| Crystal | Space group | System | Method | Remark | Result |
|---|---|---|---|---|---|
| hydroxylated anatase TiO<sub>2</sub>(001) at a terminal OH coverage of 4.7 nm⁻² | - | surface Ti atom (bonded to 6 O; 1.4 Å below the adsorbate-free surface's top heavy atom; one of 2 alike) beside intact adsorbed butanal, θ = 0.78 nm⁻² | r2SCAN on r2SCAN+rVV10 geometries | the real surface's full reconstruction is left out; at best metastable, as a reacted form is lower; a bond of the surface opens | Bader charge of Ti (ground state) 2.35 e; Bader charge of Ti (with the core hole, counting its charge) 2.15 e; range of the initial-state Ti 2p3/2 shifts over the like atoms (highest less lowest) 0.15 eV |
| strontium titanium trioxide (SrTiO<sub>3</sub>) | Pm-3m | ideal cubic perovskite | r2SCAN meta-GGA | - | Bader charge of Ti (on the site beside 6 O) 2.32 e |